crystal & case & method & remark & thermodynamic transition level ε(+2/+1) relative to the valence band maximum of amorphous In$_2$O$_3$ [eV] \\
\hline
substitutional tin (Sn_In) near the interface in an amorphous HfO$_2$-on-In$_2$O$_3$ stack, both layers amorphous & 3.0 Å into the amorphous In2O3 from interface 1 & TASK & one site in one model; a metastable level in HSE06; the glass itself may hold the carrier; includes a wider rearrangement of the stack; the same calculation in HSE06 missed its lab check & 0.13 \\